Computed values

Ti3CN2 [P-3m1], (10-10) surface, 5.2 Å film
functional: PBE
work function Φ: 3.8 eV

KYS2 [R-3m], (11-20) surface, 4.0 Å film
functional: AM05
E$_{surf}$: 0.5 J m-2

3R-MoS$_{2}$ [R3m, #160], freestanding sheet, 1-layer
functional: LDA
effective mass of electrons: 0.44 mₑ

ordered Sn$_{0.375}$Si$_{0.125}$Ge$_{0.5}$ [P3m1, #156]
functional: PBE
density of states within about 0.4 eV of the Fermi energy: 0.093 states/eV per atom

NiAl$_{2}$(0 1 0) slab [P2$_{1}$/m, #11], 7.0 Å thick film
functional: PBE
density of states within about 0.2 eV of the Fermi energy: 0.542 states/eV per atom

CdCoF4 [Cmmm], (010) surface, 6.9 Å film
functional: PBEsol
E$_{surf}$: 0.4 J m-2

ordered Ba$_{0.5}$Sr$_{0.5}$NbO$_{3}$ [P4/mmm, #123], neutral Sr$_{i}$, periodic cell with 30 atoms
functional: r2SCAN
density of states within about 0.4 eV of the Fermi energy: 0.264 states/eV per atom

BiClF$_{2}$ [P4/mmm, #123]
functional: PBEsol
calculated VBM–CBM gap: 1.6 eV